Simulation summary

iridium (Ir) (space group Fm-3m), relaxed [111] tensile loading at a fixed hydrostatic pressure of 8 GPa, with the pressurized crystal as the stress and strain reference by r²SCAN (remark: past the first instability in r2SCAN) -> shortest Ir-Ir distance (among the unstrained crystal's neighbours, at the highest stress) 2.63 Å, longest Ir-Ir distance (among the unstrained crystal's neighbours, at the highest stress) 3.00 Å
MnP-type iridium monosilicide (space group Pnma) by rev-vdW-DF2 (remark: has imaginary modes) -> shortest Ir-Ir distance 2.835 Å, shortest Ir-Si distance 2.418 Å, shortest Si-Si distance 2.738 Å